Computed values

rev-vdW-DF2 gives SiHN(CH₃)₂ on Ni-terminated δ-Ni₂Si(100), indexed with b < a < c a net QTAIM charge on the adsorbate of 0.35 e, a work-function difference between the surface with and without the adsorbate, one adsorbate per 1.05 nm² of -0.56 eV and a highest harmonic wavenumber of the adsorbate of 3021 cm^-1.
r²SCAN gives a F interstitial (Fᵢ) in zinc-blende GeSi (ordered host, defect in charge state -1) a minimum principal value of the onsite force-constant tensor Φ_ii of the fluorine atom of 4.0 eV/Å², an on-site force constant of F along the intermediate principal axis of 4.0 eV/Å² and an on-site IFC of F (stiffest axis) of 5.7 eV/Å².
rev-vdW-DF2 on r²SCAN+rVV10 geometries predicts that one Ti atom on a free-standing octahedral (1T) ZrS₂ monolayer missing one S atom from the upper face and a nearest S atom from the lower face (remark: not checked against measurements; the empty opening is metastable) has a through-sheet diffusion barrier from where the atom lands of 1.62 eV and an out-of-plane migration barrier through the layer, starting at the deepest site of 1.66 eV.
r²SCAN-D4//ωB97X-D3(BJ) predicts that gaseous BMe2I (name: iododimethylborane) has an adiabatic ionization energy of 9.03 eV.
LAK on r²SCAN geometries gives an O atom (bonded to 1 In and 3 Zn; 3.46 Å from the defect) at interstitial H (charge -1; as a hydroxyl; nearest metals In at 2.3 Å, In at 2.7 Å, Zn at 2.8 Å, In at 2.8 Å and Zn at 3.0 Å) in a-InZnO (In:Zn = 1:1) (remark: such values missed their lab check; a learned potential made the glass; it may ionize in a larger cell; metals trap two of the electrons, and in HSE06 such forms are almost never as stable as charge +1; includes a lasting rearrangement of the glass; the sign means little, as η is near 1) an oxygen-17 quadrupolar coupling C_Q of 1.28 MHz.
transition-state theory on r²SCAN+rVV10 gives the reaction [C6H6N]* + Hf(NO3)4 → NO3* + [C6H6N]Hf(NO3)3 at a full inhibitor layer of aniline (bound by aniline → C6H6N* + ½ H2; 5.4 per nm²), less one molecule per cell, on bare Cu(111) slab (supercell area 1.48 nm², p_gas = 10 Pa) (remark: not checked against measurements; a higher saddle may lie on the way; a surface atom is drawn up, over an unknown barrier; an unconfirmed saddle; with estimated vibrations) a log₁₀ of the Arrhenius prefactor for the surface reaction starting from the adsorbed state, in s⁻¹, at 250 °C of 13.0 and a log k (base 10, k in s⁻¹) for the surface reaction from the adsorbed state at 250 °C of -12.9.
LAK + Boltzmann transport with a constant mean free path gives HfI₃ (hafnium(III) iodide) in P6₃/mcm (relaxed using the r2SCAN functional) (remark: the same calculation in r2SCAN missed its lab check; without dispersion, so weakly bound layers or chains may lie too far apart; so anisotropic that a polycrystal's value can lie far from the mean) an initial slope dρ_H/dB of the ordinary Hall resistivity for B ∥ a at 295 K (negative if electron-like) of -21.8 ×10⁻¹⁰ m³/C, a low-field ordinary R_H (295 K, H ∥ c) of -262 ×10⁻¹⁰ m³/C and an orientationally averaged weak-field ordinary Hall coefficient at 295 K of -102 ×10⁻¹⁰ m³/C.
ωB97M-V//PBE0-D3(BJ) gives the gas-phase reaction Sc(Me-amd)Cp2 → Sc(CH3NC(CH3)NCH2)Cp2 + H (Me-amd: N,N'-dimethylacetamidinate) (remark: not checked against measurements) a ΔH_r(T = 298 K) of 356.6 kJ/mol.
LC-ωPBE-D3(BJ)/SMD//B3LYP-D4 with no outer waters and a literature proton hydration energy gives the aqueous acid–base equilibrium [MoO₂(H₃SiO₄)₂(H₂O)₂] ⇌ [MoO₂(H₃SiO₄)₂(OH)]⁻ + H⁺ + H₂O (ligand, in any protonation state: silicate) (remark: the same calculation in ωB97M-V/SMD missed its lab check; the method's mean absolute error on like measurements is 4.1 log units) a pKa (25 °C) of 3.7.
RPBE-D3//r²SCAN+rVV10 predicts that acetylacetone (enol) adsorbed on bare MgO(100) (coverage 0.71 per nm², intact) (remark: at best metastable, as a reacted form is lower in r2SCAN+rVV10) has an adsorption energy, negative when adsorption is favourable of -0.88 eV.
RPBE + defect scattering theory predicts that interstitial P in CuAl2 in I4/mcm (remark: not checked against measurements) has an orientationally averaged specific residual resistivity (dilute limit) of 9.03 μΩ cm per at.%.
rev-vdW-DF2 gives CoCl on the Si-terminated (111) surface of CoSi₂ (remark: this method missed its lab check) a formation energy relative to Co(s), HCl(g) and H₂(g) of -1.17 eV.
r²SCAN+rVV10 gives a Si dangling bond (backed by three Si, a model of the Pb1 centre) near the interface of Si(001)/SiO₂ interface (0.6 Å into the Si from interface 2, total charge 0, reaction: Si-H + NH3 → Si-NH2 + H2) (remark: one path at one site in one model; an end point may not be fully relaxed; more than one step, with one saddle converged; not checked against measurements) an E_a,rev of 1.54 eV.
PBE0-D3(BJ)/SMD//B3LYP-D4 gives the cleavage of the Si–N bond of the silicon nitride cluster model Si(NH₂)₂F-NHSiH₃ by H₃PO₄ in aqueous solution (2 added explicit waters, c(etchant) = 1 mol/L, along the associative path) (remark: this method missed its lab check; the change with temperature is unreliable; probably overstates the barrier, as another protonated group would leave first; ωB97M-V's Si-N barriers are far below those from measured etch rates) a log10 of the Eyring rate constant per bond (s⁻¹) at 80 °C and 1 M etchant of 9.5 and a log10 of the Eyring rate constant per bond (s⁻¹) at 160 °C and 1 M etchant of 9.7.
collision-limit rate theory on ωB97M-V//ωB97X-D3(BJ) predicts that gas-phase ligand exchange between HfF₄ and Al(CH₃)₃ to form Hf(CH₃)F₃ and Al(CH₃)₂F (remark: not checked against measurements; no saddle was found, and the real rate may be far lower; the pair may be trapped as a complex) has a common logarithm of an upper bound on the high-pressure-limit reaction probability per collision at 100 °C of -0.5, a common logarithm of an upper bound on the high-pressure-limit reaction probability per collision at 200 °C of -0.3, a common logarithm of an upper bound on the high-pressure-limit reaction probability per collision at 300 °C of -0.2 and a common logarithm of an upper bound on the high-pressure-limit reaction probability per collision at 400 °C of -0.2.
PBEsol predicts that TlPd₅P in P4/mmm (relaxed using the r2SCAN functional) has a ρ₀λ product along a (constant mean free path approximation) of 41.2 ×10⁻¹⁶ Ω m², a (ρ₀λ)_c, constant mean free path of 22.5 ×10⁻¹⁶ Ω m² and a ρλ product (constant mean free path, from the direction-averaged conductivity) of 32.3 ×10⁻¹⁶ Ω m².